Simulation summary

According to hybrid DFT (HSE06), K2U3TaO12 (space group C2/m) has a theoretical band gap of 2.91 eV. According to hybrid DFT (HSE06), PaPuVO6 (space group P-31c) has a theoretical band gap of 1.41 eV. According to hybrid DFT (HSE06), CaCo(SeO4)2 (space group R-3) has a theoretical band gap of 4.19 eV. According to hybrid DFT (HSE06), CsCuZnTe2 (space group Cmme) has a theoretical band gap of 2.43 eV. According to hybrid DFT (HSE06), NaCuUSe3 (space group Cmcm) has a theoretical band gap of 1.97 eV. Measurements on CeCo12B6 (R-3m) find a band gap of 0 eV (a metal, no gap). At the DFT (r2SCAN) level, CeCo12B6 (space group R-3m) shows a theoretical band gap of 0.00 eV. At the hybrid DFT (HSE06) level, FrAsTeO6 (space group P312) shows a theoretical band gap of 4.61 eV. According to DFT (r2SCAN), SrAuZn2Sn (space group I4mm) has a theoretical band gap of 0.00 eV. At the r2SCAN+rVV10 level, La2YScSb4 (space group P2/m) shows a theoretical band gap of 0.00 eV. At the hybrid DFT (HSE06) level, CaAuF5 (space group P-1) shows a theoretical band gap of 4.63 eV. At the hybrid DFT (HSE06) level, Li3CmSb2 (space group P-3m1) shows a theoretical band gap of 0.00 eV. According to hybrid DFT (HSE06), CsNaCeBr6 (space group P-31c) has a theoretical band gap of 2.72 eV. According to DFT (r2SCAN), CaYAg3 (space group Cmcm) has a theoretical band gap of 0.00 eV. At the hybrid DFT (HSE06) level, Ca5GeSb2 (space group Pnma) shows a theoretical band gap of 0.65 eV. At the DFT (r2SCAN) level, Na2TeO4 (space group P21/c) shows a theoretical band gap of 2.76 eV. According to hybrid DFT (HSE06), Sc6IrO12 (space group R-3) has a theoretical band gap of 2.11 eV. According to hybrid DFT (HSE06), HoAl3(BO3)4 (space group R32) (remark: 4f levels left out) has a theoretical band gap of 7.53 eV. At the DFT (r2SCAN) level, LiEuPS4 (space group I41/acd) shows a theoretical band gap of 0.65 eV. At the hybrid DFT (HSE06) level, Cs2LiWF6 (space group Pmmn) shows a theoretical band gap of 3.72 eV. According to DFT (r2SCAN), MgAl2Si6O16 (space group P1) has a theoretical band gap of 5.23 eV. According to DFT (r2SCAN), BaGe2F6 (space group C2/c) has a theoretical band gap of 4.65 eV. At the hybrid DFT (HSE06) level, Ba6RhP2Br3 (space group C2/m) shows a theoretical band gap of 1.99 eV. At the r2SCAN+rVV10 level, CsMg4SbP2 (space group P4/mmm) shows a theoretical band gap of 1.32 eV. At the DFT (r2SCAN) level, Ca4TiSn3Si4O20 (space group P-1) shows a theoretical band gap of 3.77 eV. According to hybrid DFT (HSE06), NaScMo2O8 (space group P-3m1) has a theoretical band gap of 5.20 eV. According to hybrid DFT (HSE06), CoCl2·6H2O (space group C2/m) has a theoretical band gap of 4.97 eV. At the DFT (r2SCAN) level, K2Mo2O7 (space group C2/m) shows a theoretical band gap of 4.42 eV. At the hybrid DFT (HSE06) level, La2CuAgAs2O2 (space group P-4m2) shows a theoretical band gap of 0.00 eV. At the r2SCAN+rVV10 level, Y6Bi3SbTe2 (space group C2/m) shows a theoretical band gap of 0.00 eV. According to hybrid DFT (HSE06), NaCuZrSe2S (space group C2/m) has a theoretical band gap of 0.96 eV. At the hybrid DFT (HSE06) level, Ba8P5At (space group I-4) shows a theoretical band gap of 1.76 eV. At the DFT (r2SCAN) level, Y3Au2Zn9 (space group Immm) shows a theoretical band gap of 0.00 eV.